First-principles data

β-gallium(III) oxide (C2/m, No. 12), Ca incorporated on the Ga sublattice next to Si incorporated on the Ga sublattice (Ca_Ga–Si_Ga), charge +1, spin 1/2, on the Ga site with 4 O at a mean 1.84 Å and the Ga site with 6 O at a mean 2.00 Å, about C1 symmetry, nucleus: O with 2 Ga at 1.91 to 2.06 Å and 1 Ca at 2.32 Å, with the most spin | HSE06 | p-projected spin magnetization within the atom's PAW sphere: 0.681 electrons
corundum (aluminum oxide), Ga incorporated on the Al sublattice next to a Cu interstitial defect (Ga_Al–Cu_i), charge +2, spin 1/2, about C1 symmetry, nucleus: O with 1 Cu at 1.90 Å, 3 Al at 1.90 to 2.09 Å and 1 Ga at 2.17 Å, 1.9 Å from the atom with the most spin | HSE06 | p-projected spin magnetization within the atom's PAW sphere: 0.077 electrons
ferroelectric orthorhombic hafnia, Sr incorporated on the Hf sublattice next to Sr incorporated on the Hf sublattice (Sr_Hf–Sr_Hf), charge 0, spin 1, about C1 symmetry, nucleus: O with 2 Hf at 2.02 to 2.07 Å, 1 O at 2.23 Å and 1 Sr at 2.57 Å, 3.14 Å from the atom with the most spin | HSE06 (remark: the electron may be partly the host's own) | p-projected spin magnetization within the atom's PAW sphere: 0.432 electrons
wurtzite gallium(III) nitride, B incorporated on the Ga sublattice next to P incorporated on the N sublattice (B_Ga–P_N), charge +1, spin 1/2, about Cs symmetry, nucleus: N with 1 B at 1.57 Å and 3 Ga at 2.02 to 2.05 Å, 2.83 Å from the atom with the most spin, mean of 2 alike | HSE06 (remark: this charge is never the stable one) | p-projected spin magnetization within the atom's PAW sphere: 0.069 electrons
wurtzite aluminum nitride (P63mc, No. 186), Li incorporated on the Al sublattice (Li_Al), charge +1, spin 3/2, about C3v symmetry, nucleus: N with 3 Al at 1.89 to 1.92 Å and 1 Li at 2.09 Å, with the most spin, mean of 3 alike | HSE06 | p-projected spin magnetization within the atom's PAW sphere: 0.479 electrons
monoclinic zirconium dioxide (P21/c, No. 14), Ir incorporated on the Zr sublattice (Ir_Zr), charge +2, spin 3/2, about C1 symmetry, nucleus: O with 1 Ir at 1.93 Å and 2 Zr at 2.14 Å, 1.93 Å from the atom with the most spin | HSE06 | p-projected spin magnetization within the atom's PAW sphere: 0.090 electrons
rutile TiO2 (P42/mnm), Zn on Ti's site, charge -1, spin 1/2, about Cs symmetry, nucleus: Ti with 6 O at 1.85 to 2.09 Å, 2.09 Å from the atom with the most spin | HSE06 (remark: this charge is never the stable one) | p-projected spin magnetization within the atom's PAW sphere: -0.003 electrons | Nd↑ − Nd↓ in the atom's PAW sphere: -0.022 electrons
magnesia (MgO) (Fm-3m, No. 225), B incorporated on the Mg sublattice next to N incorporated on the O sublattice (B_Mg–N_O), charge -1, spin 1/2, about Cs symmetry, nucleus: O with 1 B at 1.50 Å and 5 Mg at 2.10 to 2.35 Å, 1.5 Å from the atom with the most spin | HSE06 (remark: this charge is never the stable one) | p-projected spin magnetization within the atom's PAW sphere: 0.028 electrons